Simulation summary

Compound & Space group & Case & Method & Remark & Formation energy E_f [eV] \\
\hline
BaEuSi4 & P-3m1, #164 & neutral barium vacancy (V_Ba), 24-atom cell, from the pure elements & r²SCAN & doubtful: it includes the strain energy of another functional's geometry & 2.76 \\
LiSr3SbO6 & R-3c, #167 & neutral lithium antisite on the strontium site (Li_Sr), 44-atom cell, from the pure elements & PBE & - & 4.18 \\
In6As5Sb & Pm & neutral In vacancy (site 3 of 6), 24-atom cell, from the pure elements & PET-OMAD-S (machine-learned potential) & - & 3.16 \\
GaSe & - & neutral selenium vacancy (V_Se) in a sheet, 36-atom cell, Ga-rich & MACE-MPA-0+D3(BJ) (machine-learned potential) & - & 1.56 \\
Pb3ZrTi2O9 & Cm, #8 & neutral titanium vacancy (V_Ti) (6-fold site), 30-atom cell, from the pure elements & PBE & doubtful: it includes the strain energy of another functional's geometry & 13.03 \\
CoNi3Si8 & Pm-3m, #221 & neutral silicon interstitial (Si_i), 24-atom cell, from the pure elements & PBE & - & 4.24 \\
Ba2TiTaO6 & P4/mmm, #123 & neutral tantalum interstitial (Ta_i), 30-atom cell, from the pure elements & PBE & - & 9.17 \\
ordered InSb0.75As0.25 & P-43m, #215 & neutral arsenic vacancy (V_As), 32-atom cell, from the pure elements & PBE & - & 2.36 \\